DFT results

PdHg (P213), (001) surface, 13.0 Å film by v2-sregTM → calculated band gap 0.0 eV
CdGaSbSe (R3m, rhombohedral), (11-20)-oriented surface, 19.4 Å thick film by HSE06 → calculated band gap 1.3 eV
MgZnHf4O10 (Amm2) by LAK → calculated band gap 5.0 eV
V2MoO6 (P42/mnm, tetragonal), (001)-oriented surface, 12.3 Å thick film by r2SCAN → calculated band gap 0.0 eV